First-principles data

According to HSE06, the In_Hf–Ta_Hf complex in m-hafnia (charge +1, spin 1/2, about C1 symmetry, nucleus: Hf with 7 O at 2.03 to 2.20 Å, 2.14 Å from the atom with the most spin) (remark: the isotropic part lacks core polarization) has an isotropic hyperfine coupling constant of ¹⁷⁷Hf of -18.8 MHz and a ¹⁷⁷Hf anisotropic hyperfine parameter b (A∥ = a + 2b) of -0.78 MHz.

According to HSE06 on r2SCAN geometries, an In atom (bonded to 6 O; 3.61 Å from the defect) at an O vacancy with one H 3.9 Å away (charge -1; as H on metal; the missing O was bonded to 1 In and 3 Zn; the metals nearest to the vacant site are Zn at 1.5 Å, Zn at 1.7 Å, Zn at 1.8 Å, Zn at 2.6 Å and Zn at 2.9 Å) in amorphous In-Zn-O with In:Zn = 1:3 (remark: such values missed their lab check, which had only other elements; a learned potential made the glass; metals trap two of the electrons, and in HSE06 such forms are almost never as stable as charge +1) has a ¹¹⁵In NQCC (C_Q) of 149 MHz.

At the TASK level, N-decorated O vacancy near the interface of amorphous Al2O3 on amorphous InGaZnO4 (1.2 Å into the amorphous Al2O3 from interface 1) (remark: one site in one model; shallow levels aren't counted; the passivant doesn't stay bonded at the defect; includes a wider rearrangement of the stack; a more oxidized form may be more stable; its depth differs with its charge) shows a lowest-formation-energy charge state with the Fermi level at the valence band edge of amorphous InGaZnO4 of 5 e.

According to r2SCAN, the Ge_Ga–N_i complex in gallium nitride (charge +1, C1 but nearly Cs symmetry, local vibrational mode: the highest of 4, mainly a stretch of N-N) has a harmonic ¹⁴N → ¹⁵N isotope shift for the defect N atom of -21.5 cm⁻¹ and a change in harmonic vibrational wavenumber when one ¹⁴N lying 1.34 Å from the defect's nitrogen is replaced by ¹⁵N of -20.8 cm⁻¹.

According to RPBE + harmonic transition-state theory on rescaled rev-vdW-DF2 geometries and vibrations, inward diffusion of B at the ferromagnetic Ni(100) surface (1.8 B atoms/nm², from its most stable site on the surface to that up to 2.15 Å deep) (remark: not checked against measurements) has a log₁₀[k(200 °C)/s⁻¹] of 4.1, a log₁₀[k(300 °C)/s⁻¹] of 5.7 and a log₁₀[k(400 °C)/s⁻¹] of 6.8.

According to PBEsol, F randomly substituted for Mo in molybdenum (space group Im-3m) (3.0 per 100 lattice sites) (remark: many defects may have changed form on relaxing) has a Fermi-level DOS per atom of 0.60 states/(eV atom).

According to r2SCAN, Cr interstitial migration in cubic boron arsenide (path: the lowest for long-range travel, charge +1) (remark: not checked against measurements) has an activation barrier for hopping of 1.70 eV, an activation volume for migration (positive when the barrier increases with pressure) of 5.0 Å3, a dE_m/dε for in-plane biaxial strain, (001) plane (ε > 0 in tension) of -68 meV/%, a smallest signed change in migration barrier per unit tensile strain over all orientations, uniaxial stress along [110] of -72 meV/% and a maximum strain derivative of the migration barrier over orientations, uniaxial stress along [110] (tensile strain positive) of 5 meV/%.

At the r2SCAN on r2SCAN+rVV10 geometries level, a C atom (bonded to 2 H, C and Zn) of intact adsorbed ZnEt2 on hydroxylated (-111) face of monoclinic-phase ZrO2 bearing 4.5 bridging OH groups per square nanometer (coverage 0.75 per nm²) (remark: a bond of the surface opens) shows a Q_Bader of C (ground state) of -0.27 e, a Q_Bader of C (final state, incl. core-hole charge) of -1.13 e and an adsorbate Bader electron gain in the core-hole state (overstates charge transfer) of 0.17.